O* on Ru(101̄5) in the presence of 2.4 adsorbed Me-amd per nm², 1.69 nm² cell, Me-amd: N,N'-dimethylacetamidinate by RPBE//rev-vdW-DF2 (remark: the same calculation in rev-vdW-DF2 missed its lab check on clean surfaces) => reaction energy of formation from gaseous H₂O and gaseous H₂ 0.29 eV
Ir(100) with adsorbed CHC(C)OH by optB88-vdW//rev-vdW-DF2 (remark: the same calculation in rev-vdW-DF2 missed its lab check) => formation energy referenced to gas-phase CH₄, H₂O and H₂ 3.04 eV
interstitial C near the SiO₂/4H-SiC interfaces on both polar faces (model 3), 3.6 Å into the 4H-SiC from interface 2, the C face, (000-1), of 4H-SiC against SiO2, bonded to 1 C + 3 Si at charge +2, bonded to 1 C + 3 Si at charge -2, Fermi level at the VBM of 4H-SiC, against graphite by hybrid DFT (HSE06) (remark: one site in one model; includes a wider rearrangement of the stack; its depth differs with its charge; not checked against measurements) => E_f (q = -1) 7.57 eV